First-principles data

monoclinic LiTl₂LuBr₆ (space group P2₁/c, No. 14) was studied in r²SCAN+rVV10, where its calculated lowest direct bandgap equals 4.26 eV and its calculated energy gap including spin-orbit interaction equals 3.69 eV.

Within hybrid DFT (HSE06), trigonal MnRhAs₂ (space group P3̄m1, No. 164) is found to have a calculated band gap Eg of 0.0 eV.

Within r²SCAN+U, rhombohedral MgTiMo(PO₄)₃ (space group R3c, No. 161) is found to have a pressure coefficient of the band gap dE_g/dP of -1.5 meV/GPa, a calculated dE_g/d ln V of 0.19 eV, a calculated volume deformation potential of the minimum direct band gap of 0.19 eV, a d ln μ/d ln V of the magnetic moment μ of 0.04 and an incompressibility K of 128 GPa.

Within r²SCAN+rVV10, orthorhombic PHS₂ (space group Pna2₁, No. 33) is found to have a V/N of 20 Å³ per atom.